DFT results

| Formula | Symmetry | Case | Method | Remark | Result |
|---|---|---|---|---|---|
| Cs₂CuF₆ | Fm3̄m | (001)-plane biaxial strain: -4.5% | DFT (PBEsol) | doubtful | strain energy 3.585 meV atom⁻¹ |
| AsCa₃O₈P | R3m | +3% [112̄0] uniaxial strain | PET-OMAD-S (machine-learned potential) | - | strain energy 2.604 meV atom⁻¹; uniaxial stress (+ tensile, − compressive) 2.650 GPa |
| Co₂Ni₅ | Immm | +1% [100] uniaxial strain | PET-OMat-S (machine-learned potential) | - | strain energy 0.854 meV atom⁻¹; uniaxial stress (+ tensile, − compressive) 2.472 GPa |
| ZnPbO2 | P4mm | -1% uniaxial strain along [100] | DFT (LDA) | - | strain energy 0.120 meV atom⁻¹; uniaxial stress (+ tensile, − compressive) -0.129 GPa |
| Ag₇Au₂Sn₃ | Amm2 | +1.2% shear deformation between [010] and [100] | DFT (r2SCAN) | - | strain energy 0.004 meV atom⁻¹; τ -0.046 GPa |
| Ge₃Si₂Sn₇ | P3m1 | -1.6% [11̄00] uniaxial strain | DFT (PBE) | - | strain energy 0.825 meV atom⁻¹; uniaxial stress (+ tensile, − compressive) -0.740 GPa |
| MnO₃Ti-I | - | +2% [0001] uniaxial strain, lateral dimensions fixed | rigid-ion Morse (force field) | - | strain energy 3.099 meV atom⁻¹; uniaxial stress (+ tensile, − compressive) 4.380 GPa |
| α-Ga₂O₃ | R3̄c | (112̄0)-plane biaxial strain: -1% | DFT (PBE) | - | strain energy 2.390 meV atom⁻¹; average in-plane normal stress (+ tensile, − compressive) -3.561 GPa |
| Ag₃In₄ | I4/mmm | (001) biaxial strain, ε∥ = +3%, ε⊥ = 0 | PET-OMat-S (machine-learned potential) | - | strain energy 8.799 meV atom⁻¹; average in-plane normal stress (+ tensile, − compressive) 1.883 GPa |
| rock-salt SnTe | Fm3̄m | (001)-plane biaxial strain: +1% | DFT (PBEsol) | - | strain energy 2.429 meV atom⁻¹; average in-plane normal stress (+ tensile, − compressive) 1.379 GPa |
| Ge₃NiRu₅Si₃ | Imm2 | +0.8% [010] uniaxial strain | PET-OMAD-S (machine-learned potential) | - | strain energy 0.547 meV atom⁻¹; uniaxial stress (+ tensile, − compressive) 1.650 GPa |
| MgCu2-type V₂Zr | - | (001)-plane biaxial strain: -2.4% | PET-OMAD-S (machine-learned potential) | - | strain energy 1.444 meV atom⁻¹; average in-plane normal stress (+ tensile, − compressive) -1.326 GPa |
| ordered Hf₀.₂₅Zr₀.₇₅Se₂ | P3̄m1 | (0001)-plane biaxial strain: +1.6% | GFN1-xTB (tight binding) | doubtful: it relaxed to a cell whose proportions differ from the given one's by over 8% | strain energy 3.729 meV atom⁻¹; average in-plane normal stress (+ tensile, − compressive) 1.456 GPa |
| L1₀-ordered AgAu | - | +3% [100] uniaxial strain | EAM (force field) | - | strain energy 4.352 meV atom⁻¹; uniaxial stress (+ tensile, − compressive) 2.542 GPa |
| Al₂NP | R3m | -1% [11̄00] uniaxial strain | PBE+D3 | - | strain energy 0.653 meV atom⁻¹; uniaxial stress (+ tensile, − compressive) -1.535 GPa |
| ordered Ge₀.₁₂₅Si₀.₈₇₅ | R3m | (0001)-plane biaxial strain: -2.25% | DFT (PBEsol) | - | strain energy 14.40 meV atom⁻¹; average in-plane normal stress (+ tensile, − compressive) -5.150 GPa |
| WMoSe4 | P-3m1 | +1.5% biaxial strain in the (0001) plane | GFN1-xTB (tight binding) | - | strain energy 4.710 meV atom⁻¹; average in-plane normal stress (+ tensile, − compressive) 2.526 GPa |
| Mg3CdO4 | Pm-3m | +2% biaxial strain in the (001) plane, other dimensions held | DFT (r2SCAN) | - | strain energy 8.570 meV atom⁻¹; average in-plane normal stress (+ tensile, − compressive) 6.649 GPa |
| TiVO4 | Cm | +1.2% biaxial strain in the (010) plane | MACE-MPA-0 (machine-learned potential) | - | strain energy 2.512 meV atom⁻¹; average in-plane normal stress (+ tensile, − compressive) 2.711 GPa |
| ordered InTe₀.₅S₀.₅ | Fmmm | (100)-plane biaxial strain: -1% | PET-MAD-S 1.6 (machine-learned potential) | - | strain energy 0.655 meV atom⁻¹; average in-plane normal stress (+ tensile, − compressive) -0.366 GPa |
| CNNbTa | P3m1 | -2.4% [0001] uniaxial strain | PET-OMat-S (machine-learned potential) | - | strain energy 14.22 meV atom⁻¹; uniaxial stress (+ tensile, − compressive) -17.29 GPa |
| zinc-blende CdS | F-43m | +2% uniaxial strain along [111] | SevenNet-l3i5 (machine-learned potential) | - | strain energy 1.977 meV atom⁻¹; uniaxial stress (+ tensile, − compressive) 1.243 GPa |
| high quartz (O₂Si) | - | (101̄0)-plane biaxial strain: +3% | Vashishta (force field) | - | strain energy 6.582 meV atom⁻¹; average in-plane normal stress (+ tensile, − compressive) 2.479 GPa |
| ordered In₀.₅Ga₀.₅P | P3m1 | +3% shear deformation between [112̄0] and [11̄00] | GFN1-xTB (tight binding) | - | strain energy 2.206 meV atom⁻¹; τ 0.997 GPa |